Compound & Space group & Functional & Remark & Bulk modulus [GPa] \\
\hline
ThOHI & R$\bar{3}$m & HSE06+D3(BJ) & - & 54 \\
La$_{6}$SbPSe$_{4}$ & C2/m & DFT (PBEsol) & - & 72 \\
In2Ga2S3Se & Cm & HSE06+D3(BJ) & - & 37 \\
Ba$_{2}$Mg$_{3}$Al & R$\bar{3}$m & SevenNet-0 (machine-learned potential) & - & 25 \\
In5P3AsSb & R3m & DFT (PBEsol) & - & 58 \\
Zr2TaN3 & Immm & MACE-MPA-0 (machine-learned potential) & - & 286 \\
Nb$_{3}$Mo$_{3}$Pt$_{2}$ & R32 & SevenNet-l3i5 (machine-learned potential) & - & 230 \\
In$_{4}$PAs$_{2}$Sb & Pmm2 & DFT (PBEsol) & - & 54 \\
BaPb$_{2}$S$_{3}$ & Immm & DFT (PBEsol) & - & 55 \\
Ca6Te2S3Se & C2 & PET-OMat-S (machine-learned potential) & - & 47 \\
HfTaGe & Fmmm & DFT (PBEsol) & - & 175 \\
CuRh$_{2}$Pt & I4/mmm & MACE-MPA-0 (machine-learned potential) & - & 216 \\
Ca$_{6}$Ni$_{2}$PdIn$_{3}$ & Cmmm & DFT (PBEsol) & - & 47 \\
FeCuN & P4/nmm & r2SCAN meta-GGA & doubtful & 162 \\
Zr$_{4}$CoPd & P4/mmm & MACE-MPA-0 (machine-learned potential) & - & 131 \\
Ti2Nb2N3 & I4/mmm & HSE06 hybrid DFT & - & 284 \\
Hf2SnGeO8 & Cmmm & DFT (PBEsol) & - & 217 \\
IrAl$_{2}$ & Immm & DFT (PBEsol) & - & 193 \\
La$_{2}$SbTe & R3m & DFT (PBEsol) & - & 57 \\
K$_{2}$Sb$_{2}$SSe$_{3}$ & P1 & DFT-LDA & - & 20 \\
Pt$_{2}$AuZn$_{3}$ & P4/mmm & HSE06 hybrid DFT & - & 153 \\
V$_{4}$Ir & C2/m & MACE-MPA-0 (machine-learned potential) & - & 224 \\
Sc$_{2}$GaAl$_{2}$N$_{5}$ & R$\bar{3}$m & DFT (PBEsol) & - & 231 \\
Y$_{4}$PSb$_{3}$ & Cmmm & r2SCAN meta-GGA & - & 69 \\
Sn4GeSe5 & R-3m & r2SCAN meta-GGA & - & 55 \\
KSbS$_{2}$ & P$\bar{3}$m1 & HSE06 hybrid DFT & - & 44 \\
YSc5N6 & P-3m1 & PET-MAD-S 1.6 (machine-learned potential) & - & 184 \\
V$_{4}$CN & C2/m & DFT (PBEsol) & - & 245 \\
Ag$_{3}$Au$_{3}$TaNbS$_{8}$ & C222 & DFT (PBEsol) & - & 35 \\
Cu$_{3}$NbS$_{2}$Te$_{2}$ & Cmm2 & PET-OMAD-S (machine-learned potential) & - & 40 \\
CdHg$_{3}$ZnSe$_{5}$ & Imm2 & DFT (PBEsol) & - & 54 \\
PbSiO$_{4}$ & C222$_{1}$ & DFT (PBEsol) & - & 17 \\